Calculated properties

Q: What does hybrid DFT (HSE06) give for Ga2In2As3Sb in P3m1 (remark: without LO-TO splitting)?
A: The maximum zone-center phonon frequency (no LO-TO splitting) is 255 cm^-1.